formula & space group & functional & dominant Raman mode frequency [cm^-1] & strongest Raman peak area as % of total spectral area & Raman scattering efficiency S of the strongest mode [×10⁻⁹ per cm per sr] & Raman efficiency (total) [×10⁻⁹ per cm per sr] & average high-frequency dielectric constant ε$_{∞}$ \\
\hline
InGaS$_{3}$ & Cmc2$_{1}$, #36 & r²SCAN+rVV10 and r²SCAN & 106 & 20 & 810 & 4000 & 5.94 \\
selenium disulfide & P1, #1 & r²SCAN+rVV10 and r²SCAN & 181 & 20 & 2100 & 10000 & 5.18 \\